Relaxed structures from a DFT study of these cases:
- cleavage on the (101) plane of ZrO2 (P42/nmc); tetragonal structure
- the (101) surface of ZrO2 (P42/nmc); tetragonal structure, cut between atomic planes 1.17 Å apart, with O outermost on both sides

They can include metastable forms, forms that only their symmetry keeps from distorting, and reference structures, such as a clean host or a free molecule. Many lattices were held, and may come from another functional. Learned potentials proposed many of the starting structures, and made any amorphous part.

A slab (24 O and 12 Zr atoms), relaxed in r2SCAN with the first 11 atoms held:
36
Lattice="3.6014 0 0 0 6.3481 0 0 0 31.8" pbc="T T F"
O 1.801 1.084 13.665
O 0 3.805 13.979
Zr 1.801 2.957 14.563
Zr 0 6.131 14.563
O 1.801 5.283 15.147
O 0 1.652 15.462
O 1.801 3.131 16.63
O 0 5.848 16.945
Zr 0 1.826 17.529
Zr 1.801 5 17.529
O 1.801 0.979 18.113
O 1.801 3.236 7.812
O 0 6.049 8.021
Zr 1.801 5.11 8.628
Zr 0 2.041 8.757
O 1.801 1.158 9.309
O 0 3.909 9.579
O 1.801 5.341 10.716
O 0 1.761 10.981
Zr 1.801 0.872 11.575
Zr 0 4.085 11.631
O 1.801 3.219 12.201
O 0 5.972 12.488
O 0 3.699 18.427
O 1.801 5.16 19.603
O 0 1.564 19.891
Zr 1.801 0.698 20.461
Zr 0 3.911 20.517
O 1.801 3.022 21.11
O 0 5.79 21.375
O 1.801 0.874 22.513
O 0 3.625 22.783
Zr 1.801 2.742 23.335
Zr 0 6.021 23.463
O 1.801 5.082 24.071
O 0 1.547 24.28

A slab (24 O and 12 Zr atoms), relaxed in r2SCAN with the first 10 atoms held:
36
Lattice="3.6014 0 0 0 6.3481 0 0 0 29.1" pbc="T T F"
O 0 3.802 12.497
Zr 1.801 2.955 13.081
Zr 0 6.129 13.081
O 1.801 5.281 13.665
O 0 1.65 13.98
O 1.801 3.129 15.147
O 0 5.846 15.462
Zr 0 1.824 16.046
Zr 1.801 4.998 16.046
O 1.801 0.976 16.63
O 1.925 3.243 6.31
O 0.001 6.061 6.544
Zr 1.827 5.105 7.147
Zr 3.508 2.027 7.267
O 1.765 1.163 7.83
O 0.057 3.901 8.092
O 1.839 5.341 9.229
O 3.574 1.757 9.504
Zr 1.771 0.872 10.096
Zr 3.593 4.078 10.143
O 1.794 3.215 10.716
O 0.02 5.965 11.006
O 1.806 1.079 12.183
O 3.596 3.7 16.944
O 1.781 5.162 18.121
O 0.007 1.564 18.411
Zr 1.809 0.7 18.984
Zr 0.03 3.906 19.031
O 1.828 3.022 19.623
O 3.563 5.786 19.898
O 1.744 0.878 21.035
O 0.036 3.616 21.297
Zr 1.895 2.752 21.86
Zr 3.575 6.022 21.98
O 1.8 5.066 22.583
O 3.478 1.536 22.817

A slab (24 O and 12 Zr atoms), relaxed in r2SCAN with the first 10 atoms held:
36
Lattice="3.6014 0 0 0 6.3481 0 0 0 29.1" pbc="T T F"
O 0 3.803 12.497
Zr 1.801 2.955 13.08
Zr 0 6.13 13.08
O 1.801 5.282 13.664
O 0 1.651 13.979
O 1.801 3.129 15.147
O 0 5.846 15.462
Zr 0 1.825 16.046
Zr 1.801 4.999 16.046
O 1.801 0.977 16.63
O 1.843 3.236 6.324
O 0 6.051 6.539
Zr 1.809 5.105 7.144
Zr 3.567 2.035 7.272
O 1.788 1.159 7.828
O 0.019 3.904 8.094
O 1.812 5.339 9.232
O 3.591 1.758 9.501
Zr 1.79 0.87 10.093
Zr 3.599 4.081 10.147
O 1.798 3.215 10.718
O 0.005 5.968 11.005
O 1.802 1.079 12.183
O 0.001 3.701 16.944
O 1.801 5.159 18.122
O 0.001 1.564 18.409
Zr 1.802 0.698 18.98
Zr 0.003 3.91 19.034
O 1.803 3.02 19.627
O 0 5.788 19.895
O 1.8 0.874 21.033
O 0.003 3.62 21.299
Zr 1.807 2.742 21.854
Zr 0.002 6.021 21.983
O 1.803 5.077 22.588
O 3.599 1.544 22.801

A slab (48 O and 24 Zr atoms), relaxed in r2SCAN with the first 20 atoms held:
72
Lattice="3.6014 0 0 0 12.6961 0 0 0 29.1" pbc="T T F"
O 0 3.803 12.497
O 0 10.151 12.497
Zr 1.801 2.955 13.08
Zr 0 6.13 13.08
Zr 1.801 9.304 13.08
Zr 0 12.478 13.08
O 1.801 5.282 13.664
O 1.801 11.63 13.664
O 0 1.651 13.979
O 0 7.999 13.979
O 1.801 3.129 15.147
O 1.801 9.478 15.147
O 0 5.846 15.462
O 0 12.194 15.462
Zr 0 1.825 16.046
Zr 1.801 4.999 16.046
Zr 0 8.173 16.046
Zr 1.801 11.347 16.046
O 1.801 0.977 16.63
O 1.801 7.325 16.63
O 1.801 3.232 6.326
O 1.801 9.58 6.326
O 0 6.045 6.537
O 0 12.393 6.537
Zr 1.801 5.104 7.143
Zr 1.801 11.452 7.143
Zr 0 2.035 7.272
Zr 0 8.383 7.272
O 1.801 1.155 7.826
O 1.801 7.503 7.826
O 0 3.903 8.094
O 0 10.251 8.094
O 1.801 5.337 9.232
O 1.801 11.685 9.232
O 0 1.756 9.498
O 0 8.104 9.498
Zr 1.801 0.868 10.092
Zr 0 4.081 10.147
Zr 1.801 7.216 10.092
Zr 0 10.429 10.147
O 1.801 3.213 10.717
O 1.801 9.561 10.717
O 0 5.967 11.005
O 0 12.315 11.005
O 1.801 1.079 12.183
O 1.801 7.427 12.183
O 0 3.702 16.944
O 0 10.05 16.944
O 1.801 5.161 18.122
O 1.801 11.51 18.122
O 0 1.567 18.41
O 0 7.915 18.41
Zr 1.801 0.699 18.98
Zr 0 3.912 19.035
Zr 1.801 7.048 18.98
Zr 0 10.26 19.035
O 1.801 3.024 19.628
O 1.801 9.372 19.628
O 0 5.791 19.895
O 0 12.139 19.895
O 1.801 0.878 21.032
O 1.801 7.226 21.032
O 0 3.626 21.301
O 0 9.974 21.301
Zr 1.801 2.745 21.854
Zr 1.801 9.093 21.854
Zr 0 6.024 21.983
Zr 0 12.372 21.983
O 1.801 5.083 22.59
O 1.801 11.431 22.59
O 0 1.548 22.801
O 0 7.896 22.801

A slab (48 O and 24 Zr atoms), relaxed in r2SCAN with the first 20 atoms held:
72
Lattice="3.6014 0 0 0 12.6961 0 0 0 29.1" pbc="T T F"
O 0 3.803 12.496
O 0 10.151 12.496
Zr 1.801 2.955 13.08
Zr 0 6.129 13.08
Zr 1.801 9.303 13.08
Zr 0 12.477 13.08
O 1.801 5.282 13.664
O 1.801 11.63 13.664
O 0 1.65 13.979
O 0 7.998 13.979
O 1.801 3.129 15.147
O 1.801 9.477 15.147
O 0 5.846 15.462
O 0 12.194 15.462
Zr 0 1.824 16.046
Zr 1.801 4.998 16.046
Zr 0 8.172 16.046
Zr 1.801 11.346 16.046
O 1.801 0.977 16.63
O 1.801 7.325 16.63
O 2.072 3.307 6.246
O 1.529 9.655 6.246
O 0.148 6.097 6.543
O 3.453 12.445 6.543
Zr 1.963 5.13 7.137
Zr 1.638 11.479 7.137
Zr 3.389 2.023 7.254
Zr 0.213 8.371 7.254
O 1.662 1.203 7.817
O 1.939 7.551 7.817
O 0.131 3.9 8.084
O 3.47 10.248 8.084
O 1.911 5.366 9.21
O 1.69 11.714 9.21
O 3.495 1.763 9.512
O 0.106 8.111 9.512
Zr 1.69 0.886 10.103
Zr 3.566 4.081 10.131
Zr 1.911 7.234 10.103
Zr 0.035 10.429 10.131
O 1.77 3.228 10.712
O 1.831 9.576 10.712
O 0.049 5.964 11.007
O 3.552 12.312 11.007
O 1.765 1.082 12.181
O 1.836 7.43 12.181
O 0.036 3.698 16.945
O 3.566 10.046 16.945
O 1.85 5.163 18.12
O 1.751 11.511 18.12
O 0.03 1.551 18.415
O 3.571 7.9 18.415
Zr 1.836 0.699 18.996
Zr 0.111 3.893 19.024
Zr 1.765 7.047 18.996
Zr 3.49 10.241 19.024
O 1.907 3.016 19.614
O 1.694 9.365 19.614
O 0.11 5.761 19.916
O 3.491 12.109 19.916
O 1.669 0.88 21.042
O 1.932 7.228 21.042
O 0.139 3.577 21.309
O 3.462 9.925 21.309
Zr 2.013 2.757 21.873
Zr 1.588 9.105 21.873
Zr 0.162 5.997 21.989
Zr 3.439 12.345 21.989
O 1.949 5.031 22.583
O 1.652 11.379 22.583
O 3.33 1.472 22.88
O 0.271 7.82 22.88
